DFT results

Crystal, Case, Functional, Remark, Most stable charge state for EF at the valence band maximum of orthorhombic HfO2 [e], Equilibrium defect charge state for EF at the orthorhombic HfO2 CBM [e]
V_O near the orthorhombic HfO2(100)/amorphous SiO2 interface, "4.5 Å inside o-HfO2 from interface #1, site with 3 Hf neighbours", TASK, one site in one model; shallow levels aren't counted; a nearby site is lower; a lower state of another sort isn't counted, 2, -2